{"compound": "wolframite-type nickel molybdate", "system": "substitutional Au impurity at the Mo site, 1/4 substitution", "method": "HISS", "remark": "not the ground state", "computed occupied-unoccupied gap [eV]": 1.827, "total spin moment per cell [μB]": 7, "maximum local spin moment [μB]": 1.758}